## MgAl2O4 spinel (space group Fd-3m), Ce on Al's site, with the pure elements as reservoirs
rev-vdW-DF2 with HSE06 band edges results
remark: not converged with the cell's size; not checked against measurements
formation energy with the Fermi level at midgap: 2.40 eV
lowest-formation-energy charge state at midgap: 1 e

## silicon carbodiimide nitride (space group Aea2), Cd replacing Si, using elemental reference phases for the atomic chemical potentials
rev-vdW-DF2 with HSE06 band edges results
remark: not converged with the cell's size; not checked against measurements
formation energy with the Fermi level at midgap: 4.82 eV
lowest-formation-energy charge state at midgap: -2 e